DFT results

When HoCaNaH6 (P-6, hexagonal) is calculated with r2SCAN shifted to the HSE06 gap, the n_∞ is 1.97, the ε_inf is 3.90, the index of refraction at 589 nm is 2.04, the zero-frequency electronic birefringence Δn(0) is 0.010, the 589 nm birefringence is 0.002 and the Abbe number V_d is 20.
We ran r2SCAN shifted to the HSE06 gap on Cs2Sb2O5 (P1) and found that its n_∞ is 1.77, its ε_inf is 3.14, its index of refraction at 589 nm is 1.81, its zero-frequency electronic birefringence Δn(0) is 0.073, its 589 nm birefringence is 0.082 and its Abbe number V_d is 28.
We ran r2SCAN+rVV10 shifted to the HSE06 gap on BiCaSe2F (P4/nmm, tetragonal) and found that its n_∞ is 3.73, its ε_inf is 13.9, its index of refraction at 589 nm is 4.41, its zero-frequency electronic birefringence Δn(0) is 1.358, its 589 nm birefringence is 1.841 and its energy at which direct absorption first reaches 1 per micrometre is 1.00 eV.
We ran r2SCAN shifted to the HSE06 gap on Zn2SrAs2 (Pnma, orthorhombic) and found that its n_∞ is 3.39, its ε_inf is 11.5, its index of refraction at 589 nm is 4.13, its zero-frequency electronic birefringence Δn(0) is 0.138, its 589 nm birefringence is 0.747 and its energy at which direct absorption first reaches 1 per micrometre is 1.55 eV.
We ran r2SCAN shifted to the HSE06 gap on Na2AgPdO4 (P2/m) and found that its n_∞ is 2.57, its ε_inf is 6.62, its index of refraction at 589 nm is 4.34, its zero-frequency electronic birefringence Δn(0) is 0.655, its 589 nm birefringence is 3.725 and its energy at which direct absorption first reaches 1 per micrometre is 1.94 eV.
When MgCsPS4 (P21/m, monoclinic) is calculated with r2SCAN+rVV10 shifted to the HSE06 gap, the n_∞ is 2.11, the ε_inf is 4.45, the index of refraction at 589 nm is 2.18, the zero-frequency electronic birefringence Δn(0) is 0.053, the 589 nm birefringence is 0.065 and the Abbe number V_d is 22.
We ran r2SCAN+rVV10 shifted to the HSE06 gap on W3Se2S4 (P-6m2) and found that its n_∞ is 3.32, its ε_inf is 11.0, its index of refraction at 589 nm is 4.23, its zero-frequency electronic birefringence Δn(0) is 0.711, its 589 nm birefringence is 1.688 and its energy at which direct absorption first reaches 1 per micrometre is 2.07 eV.
We ran r2SCAN shifted to the HSE06 gap on SnK4O4 (P-1, triclinic) and found that its n_∞ is 1.65, its ε_inf is 2.72, its index of refraction at 589 nm is 1.68, its zero-frequency electronic birefringence Δn(0) is 0.023, its 589 nm birefringence is 0.025 and its Abbe number V_d is 27.